Computed values

When ordered AgZnAl0.5Ga0.5Te3 (P1, No. 1) is calculated with DFT (LDA), the alloy formation enthalpy from the Cm parent compounds AgZnGaTe3 and AgZnAlTe3 is 0.166 meV atom⁻¹.